Calculated properties

1. TiN(111)/Hf0.5Zr0.5O2/TiN(111) heterostructure with an orthorhombic Hf0.5Zr0.5O2 layer, O atom (bonded to 1 Zr at 2.02 Å and 3 Ti at 2.09 to 2.11 Å; 3.0 Å from the defect's centre; 1.1 Å outside the electrode's outer plane that the polarization points towards) at interstitial N (1.4 Å outside the electrode's outer plane that the polarization points towards) in a stack: r²SCAN ΔSCF (remark: atoms' shifts narrowly missed their lab check; one small model of the interface; the stack's own moments are left out) O 1s CLS vs. the same atom with the defect absent -0.09 eV
2. amorphous indium gallium zinc oxide with an atomic ratio of In:Ga:Zn = 2:1:3, O atom (bonded to 2 Ga and 1 Zn; 3.74 Å from the defect) at an O vacancy (charge +2; the missing O was bonded to 2 In and 2 Zn; nearest metals In at 2.4 Å, In at 2.4 Å, Zn at 2.6 Å, Zn at 3.4 Å and Zn at 3.5 Å): DFT (r2SCAN) (remark: not checked against measurements; a learned potential made the glass; without the cell's charged background, about 0.2 eV higher per unit of positive charge; with the core hole its sign may differ) O 1s binding energy shift in the initial-state approximation, relative to the O mean in the pristine film -0.10 eV, initial-state chemical shift of the O 1s XPS binding energy from the same atom's defect-free value 0.16 eV
3. amorphous indium gallium zinc oxide with an atomic ratio of In:Ga:Zn = 2:1:2, O atom (bonded to 2 In, 1 Ga and 1 Zn at 1.97 to 2.40 Å), quenched, defect-free, sample ID 5: DFT (r2SCAN) (remark: such values missed their lab check; a learned potential made the glass) nuclear quadrupole coupling constant C_Q of ¹⁷O 2.45 MHz, electric-field-gradient (EFG) asymmetry η 0.55
4. fluorinated w-ZnO(10-10), 11.9 F nm⁻², reacted HF (split into F (on Zn) and H (on O)), adsorbate coverage of 0.75 per nm²: r²SCAN on r²SCAN+rVV10 geometries (remark: the surface is metastable, as it has a lower form; other products may be lower) vacuum level (VL) shift due to the adsorbate, referenced to the adsorbate-free surface -0.24 eV